We ran r2SCAN+rVV10 with HSE06 band edges on a film of orthorhombic ZrSi<sub>2</sub>(001) on trigonal AgScSe<sub>2</sub>(10-12) (remark: this method failed a lab check: a barrier's change between two metals on one substrate) and found that its E<sub>c</sub> − E<sub>F</sub> at the interface is 0.458 eV and its E<sub>F</sub> − E<sub>v</sub> at the interface is 0.892 eV.

We ran HSE06 with r2SCAN's spin-orbit shift on PdSe2 on WSe2 and found that its theoretical bandgap of WSe<sub>2</sub> is 1.72 eV and its theoretical bandgap of PdSe<sub>2</sub> is 2.25 eV.